Computed values

monoclinic ZrO2 in P21/c, Ca on Zr's site next to Ti on Zr's site, charge -1, spin 1/2, about C1 symmetry, nucleus: Zr with 7 O at 2.05 to 2.22 Å, 2.2 Å from the atom with the most spin by DD-PBE0 on HSE06 geometries (remark: this charge is never the stable one) => quadrupole interaction constant eQV_zz/h for zirconium-91 -22.9 MHz, atomic spin population (Voronoi partitioning) -0.006 electrons
HfZrO4 in Pc, #7, F-W pair (F(O)–W(Hf)), polar orthorhombic phase, Hf and Zr in alternate (001) planes, charge 0, spin 3/2, on the O site with 2 Hf and 1 Zr at a mean 2.11 Å, about C1 symmetry, nucleus: Zr with 7 O at 2.04 to 2.29 Å, 3.42 Å from the atom with the most spin by r2SCAN on HSE06 geometries (remark: not checked against measurements) => quadrupole interaction constant eQV_zz/h for zirconium-91 17.9 MHz